{"compound": "carborundum (SiC)", "space_group": "#186", "system": "Ta substituting for Si at the 30° Si-core basal Shockley partial, 4H polytype, Burgers vector 1/3⟨1-100⟩, line along ⟨11-20⟩, glide plane (0001), core structure: glide set, with its core atoms paired along the line, one defect per 12.3 Å of line", "method": "DFT (r2SCAN)", "d_NN(Ta) at the dislocation core, q = +1 [Å]": 2.00, "Löwdin charge on Ta at the dislocation core in charge state +1 [e]": 1.26, "distance r from the core center, most stable site, charge state +1 [Å]": 2.6, "Voronoi excess volume, before segregation, of its most favourable core site at charge +1 [%]": 3.3}